Computed values

PET-MAD-S 1.6 (machine-learned potential) run on triclinic Cl8Na3Pb2 (space group P-1) finished: Debye temperature from elastic wave velocities = 157.8 K
MACE-MPA-0 (machine-learned potential) run on Al5As4Sb (space group Imm2) finished: Debye temperature from elastic wave velocities = 335.7 K
PET-OMat-S (machine-learned potential) run on Ti3Co3Ni2Al2 (space group C2/m) finished: Debye temperature from elastic wave velocities = 416.2 K
PET-OMat-S (machine-learned potential) run on tetragonal Fe2Mn4NiPdPt2 (space group I4mm) finished: Debye temperature from elastic wave velocities = 299.4 K